DFT results

LAK on r2SCAN geometries run on a-InGaZnO₄ (low density, 4.75 g/cc), Zn atom (bonded to 4 O; 3.17 Å from the defect) at an O vacancy holding one H (charge +1; as H on metal; the missing O was bonded to 3 In; nearest metals In at 1.9 Å, In at 2.1 Å, In at 2.1 Å, Zn at 3.2 Å and Zn at 3.4 Å) (remark: such values missed their lab check; a learned potential made the glass) finished: ⁶⁷Zn C_Q = 28.2 MHz
LAK on r2SCAN geometries run on am-In₂O₃, In atom (bonded to 5 O; 3.40 Å from the defect) at interstitial H (charge -1; as H on metal; nearest metals In at 1.8 Å, In at 2.0 Å, In at 3.1 Å, In at 3.4 Å and In at 3.4 Å) (remark: such values missed their lab check, which had only other elements; a learned potential made the glass; usually not the lowest form at this charge; includes a lasting rearrangement of the glass) finished: ¹¹⁵In quadrupole coupling C_Q (eQV_zz/h) = -55 MHz
r2SCAN+rVV10 with spin–orbit coupling run on N on S's site in free-standing monolayer GaS (remark: such values missed their lab check) finished: (+/0) level relative to the valence band maximum = -0.04 eV, (+/0) level's depth below the conduction band minimum = 2.85 eV, ε(+1/0) vs. vacuum = -6.53 eV, (0/-) level relative to the valence band maximum = 1.22 eV, (0/-) level's depth below the conduction band minimum = 1.58 eV, ε(0/-1) vs. vacuum = -5.27 eV
r2SCAN+rVV10//rev-vdW-DF2 run on Ru(0001) with adsorbed AlH (remark: the same calculation in rev-vdW-DF2 missed its lab check) finished: energy of formation from Al(s) and H₂(g) = -1.32 eV
r2SCAN run on w-AlN:Sc with Sc at 16.7% of cation sites, located in every other (0001) cation plane, fully relaxed Al₄₀Sc₈N₄₈ supercell, single-domain finished: piezoelectric tensor element e33 = 1.76 C/m2, piezoelectric tensor element e31 = -0.61 C/m2, piezoelectric tensor element e15 = -0.29 C/m2, thin-film piezoelectric stress constant e31,f (clamped) = -1.32 C/m2
r2SCAN-D4/SMD//B3LYP-D4 with no outer waters run on reaction [Ru(H₂O)₆]²⁺ + SO₄²⁻ ⇌ [Ru(SO₄)(H₂O)₅] + H₂O in aqueous solution, ligand, in any protonation state: sulfate (remark: the same calculation in ωB97M-V/SMD missed its lab check; the method's mean absolute error on like measurements is 8.8 log units; a structure keeps a stray imaginary mode) finished: log10 of the stability constant at 25 °C = 13.5
DD-RSH-CAM run on zincblende InAs, Pd atom occupying an In lattice site (Pd_In) (remark: spin-orbit coupling matters here, and is left out; less sure for a partly filled d or f shell; a lower state may be missing; a charge may not be stable; this method missed its lab check) finished: (0/-) level relative to the valence band maximum = 0.48 eV, (0/-) level's depth below the conduction band minimum = 0.06 eV
ωB97X-D3(BJ) run on transition state of the gas-phase abstraction Ir(EtCp)(cod) + H → Ir(cyclo[C(CH2CH2)CHCHCHCH])(cod) + H2, doublet path; cod: 1,5-cyclooctadiene finished: imaginary-mode wavenumber (magnitude) = 1356 cm-1, sum of Hirshfeld atomic charges Σq over the fragment from reactant 1 = 0.04 e, net spin population on the first reactant fragment = 0.62
r2SCAN ΔSCF on r2SCAN+rVV10 geometries run on OH-terminated amorphous SiO₂ (4.1 OH nm⁻²), N atom (in C11H24N3Zr; bonded to H, 2 C and Zr; donating an H bond to O) of reacted ZrCp(NMe2)3 (turned into C11H24N3Zr (with H from the slab, on O)), adsorbate coverage of 0.69 per nm² (remark: its lab check passed, but had no case like this; one small patch, and a learned potential made the glass; the surface is metastable, as it has a lower form; other products may be lower) finished: N 1s XPS binding energy referred to the vacuum level of the surface before adsorption and calibrated to a single measured peak = 404.80 eV
r2SCAN run on 4H-SiC (P6₃mc), interstitial Co atom (Coᵢ), global-minimum configuration found for each charge state (remark: not checked against measurements) finished: lowest principal elastic dipole moment at charge -1 and EF = Ev (positive sign: defect expands the lattice) = 9.9 eV, second-largest principal value of the elastic dipole tensor Pij at q = -1 with the Fermi level at the valence band edge (positive sign for expansion) = 9.9 eV, highest elastic dipole principal value for the defect with charge -1, Fermi level at the top of the valence band (expansion positive) = 14.7 eV
CCSD(T)//ωB97X-D3(BJ) run on the gas-phase dissociative ionization e⁻ + SiHMe(OEt) → SiHMe + OEt⁺ (rearranged) + 2 e⁻ (remark: not checked against measurements) finished: thermochemical reaction threshold ΔE(0 K) = 10.09 eV
HSE06-D3(BJ)//r2SCAN+rVV10 run on amorphous Si3N4 with 4.3 NH2 and 4.3 NH per nm², reaction N-H* + Ru(EtCp)(NC4H4) → N-Ru(EtCp)* + pyrrole (Ru(EtCp)(NC4H4) = (ethylcyclopentadienyl)(pyrrolyl)ruthenium) at a full inhibitor layer of acetylacetone (enol) (bound by Hacac + NH2* → C5H7O2* + NH3; 3.4 per nm²), less one molecule per cell,, 1.16 nm² cell (remark: not checked against measurements; its edge-sharing tetrahedra may be unusually reactive; one patch of a glass that a learned potential made; the slab has a lower form) finished: ETS − E(separated reactants) = 1.85 eV, reaction barrier from the adsorbed state = 2.66 eV, transition-state destabilization by the inhibitor (positive if raised), inhibited minus uninhibited surface at their respective best sites = 1.59 eV, ΔE, separated reactants → adsorbed products = 1.42 eV, reaction energy between isolated reactants and isolated products = 2.01 eV